DFT results

Task: estimate the Boltzmann equation in the hybrid HSE06 result for delafossite copper scandium oxide [R3̄m] (temperature: 300).
Answer: κ_l,avg (HSE06, T = 300 K) 32.5 W/(m K), LTC in the most thermally resistive direction at 300 K from the phonon Boltzmann equation at the HSE06 level 25.09 W/(m K), κ_ph anisotropy ratio (max/min, 300 K, HSE06-BTE) 1.88, phonon ⟨Γ/ω⟩ at 300 K (HSE06, BTE) 1.17 % and κ_C/(κ_P + κ_C) at 300 K (phonon BTE, HSE06) 0.46 %